First-principles data

* NaSr₂IO₆ (P2₁/c, monoclinic): r2SCAN meta-GGA stiffness matrix element C11 149 GPa, stiffness matrix element C12 58.8 GPa, stiffness matrix element C13 56.9 GPa, stiffness matrix element C22 110 GPa, stiffness matrix element C23 42.9 GPa, stiffness matrix element C33 158 GPa